rev-vdW-DF2 run on IrCl3 adsorbate on the Si-terminated (011) surface of IrSi (axis setting b < a < c) precovered with 12.7 H atoms per nm², A = 1.57 nm² (remark: it may split as it lands) finished: shortest bond from adsorbate Ir to surface Si = 2.28 Å, shortest bond from adsorbate Ir to surface Ir = 2.88 Å, shortest bond from adsorbate Cl to surface Si = 2.21 Å, longest Ir-Cl bond length within the adsorbate = 2.45 Å
DD-PBE0 on HSE06 geometries run on HfZrO4 [Pc], La on Hf's site next to W on Hf's site, polar orthorhombic phase, Hf and Zr in alternate (001) planes, charge -1, spin 1, about C1 symmetry, nucleus: W with 7 O at 2.02 to 2.19 Å, part of the defect and with the most spin (remark: transition-metal guests' couplings missed their lab check; the orbital term is left out, and may be large; the isotropic part lacks core polarization) finished: axial ¹⁸³W hyperfine coupling b (A∥ = a + 2b) = 8.13 MHz
DD-PBE0 on HSE06 geometries run on rutile titania, substitutional Tc impurity at the Ti site, charge 0, spin 3/2, about D2h symmetry, nucleus: Ti with 6 O at 1.93 to 2.00 Å, 3.57 Å from the atom with the most spin, mean of 4 alike finished: net spin on the atom (in its Voronoi cell) = 0.017 electrons
PBEsol run on Sn_n cluster (n = 6) on silylated α-cristobalite SiO2(101) (OSiMe3 coverage 2.4 nm⁻², OH coverage 2.4 nm⁻²), minimum-energy configuration found, non-reacted with the surface (remark: the same calculation in r2SCAN+rVV10 missed its lab check; an atom lies within the surface; may include a change of the surface itself; includes the cost of raising sunken adatoms to the surface) finished: binding energy per atom against isolated adatoms (positive if bound) = 2.38 eV, energy to detach one atom as an isolated adatom = 3.32 eV
PBEsol ΔSCF on r2SCAN+rVV10 geometries run on a-HfO2 functionalized with OH at 6.7 groups/nm², surface Hf atom (bonded to 6 O, and to N of the adsorbate; 1.4 Å below the adsorbate-free surface's top heavy atom) beside intact adsorbed Ta(NMe2)5, areal coverage of 0.84 per square nanometer (remark: its lab check passed, but had no case like this; one small patch, and a learned potential made the glass; a bond of the surface opens; less sure for a transition metal in a compound) finished: core-level Hf 4f7/2 binding-energy shift (relative to the substrate's own line) = 0.46 eV
DD-r2SCAN run on corundum (aluminium oxide), Ag interstitial, total magnetization (μB): 2 for q = +3, 1 for q = +2 (remark: the same atoms are lower as another defect; such values missed their lab check) finished: relaxation energy (charge +3, from the geometry of charge +2) = 1.23 eV, Huang Rhys factor (charge +3, from the geometry of charge +2) = 17, effective phonon energy (charge +3, along the +3/+2 configuration coordinate) = 62 meV, relaxation energy (charge +2, from the geometry of charge +3) = 1.34 eV, Huang Rhys factor (charge +2, from the geometry of charge +3) = 18, effective phonon energy (charge +2, along the +3/+2 configuration coordinate) = 64 meV
r2SCAN+rVV10 run on a single Bi adatom on monolayer WS2 (remark: this method missed its lab check on barriers) finished: hopping diffusion barrier in the easiest direction = 0.015 eV
r2SCAN run on amorphous Ga-Zn oxide (Ga:Zn = 1:1), Ga atom (bonded to 5 O; 3.04 Å from the defect) at an O vacancy holding two H (charge +2; as one H on metal and a hydroxyl; the missing O was bonded to 1 Ga and 2 Zn; nearest metals Ga at 1.7 Å, Zn at 2.1 Å, Zn at 2.1 Å, Zn at 2.9 Å and Zn at 3.8 Å) (remark: such values missed their lab check; a learned potential made the glass) finished: quadrupole coupling C_Q of ⁷¹Ga = 7.3 MHz, field-gradient asymmetry η = 0.68
r2SCAN run on antipolar orthorhombic Pbca ZrO2 with 1.56% uncompensated O vacancies on the O sites, lattice-matched to the (001) plane of the polar phase at +2% biaxial strain, in its own lowest-energy orientation, Zr32O63 supercell (remark: not checked against measurements) finished: computed band gap (counting any defect levels) = 1.53 eV
ωB97X-D3(BJ) (ωB97X-V for some structures) run on exit-channel complex of the gas-phase MoF5 + AlH(CH3)2 → MoHF4 + Al(CH3)2F ligand exchange, total electron spin 1/2 finished: entropy at 298 K and 1 bar relative to the separated reactants = -172.2 J/(mol K)
PBEsol run on gallium-doped tetragonal Hf0.25Zr0.75O2 (space group P42/nmc) with Ga on 6.25% of its cation sites and compensating vacancies on 1.56% of its O sites, σ = 0, single SQS configuration, Zr23Hf7Ga2O63 (remark: not checked against measurements) finished: mean optical permittivity = 5.41
LAK ΔSCF on r2SCAN geometries run on amorphous indium gallium zinc oxide with an atomic ratio of In:Ga:Zn = 3:1:1, nearest metal to an H on metal at an O vacancy holding one H (charge -1; with two electrons trapped on metals) (remark: not checked against measurements; a learned potential made the glass; most sites may ionize in a larger cell; some sites aren't minima in HSE06; some sites include a lasting rearrangement of the glass; most sites are probably less stable than at charge +1) finished: scatter (1σ) of the core-level Zn 2p binding-energy shift (over 14 sites where that is Zn) = 0.30 eV